First-principles data

Compound	Symmetry	System	Method	Remark	Result
Mo2Co2NiSi4	#156	-	GGA-PBEsol	-	density of states within about 0.2 eV of the Fermi level 0.488 states/eV per atom
NaCrP2S7	#5	-	GGA-PBEsol	-	largest spin moment on one atom 2.641 μB
L12 scandium trialuminide	-	in the ScGa3 lattice	DFT-LDA	doubtful	mean Fermi velocity 7.774 10⁵ m/s
Tl4AgInH8	#65	-	WC	-	energy of formation 0.37 eV/atom
niobium disulfide	-	free-standing 2D crystal	rev-vdW-DF2	-	density of states within about 0.2 eV of the Fermi level 0.887 states/eV per atom; mean in-plane Young's modulus of the sheet 91.92 N/m
V7Fe6	#166	-	GGA-PBE	-	density of states within about 0.4 eV of the Fermi level 1.214 states/eV per atom; spin polarisation near the Fermi level -6.59 %; largest spin moment on one atom 1.071 μB
LiAuS2	#15	-	SevenNet-0 (machine-learned potential)	without LO-TO splitting	top optical phonon 335 cm-1
Fe3CoPt3Ni5	Pmmm	+1.5% shear strain between [001] and [100]	GGA-PBE	-	density of states within about 0.4 eV of the Fermi level 0.827 states/eV per atom; spin polarisation near the Fermi level -52.08 %; largest spin moment on one atom 3.051 μB
MoGeSi	I4mm	+4.5% uniaxial strain along [110]	GGA-PBE	-	mean transverse strain -0.556 %
Sc3TaO7	#20	-	r2SCAN+rVV10	doubtful: it includes the strain energy of another functional's geometry	energy of formation -3.65 eV/atom
NaAg2SbS4	#121	-	WC	-	mean electron mass 0.16 m_e
InAlO3	I4/mcm	-	MS2	-	mean electron mass 0.21 m_e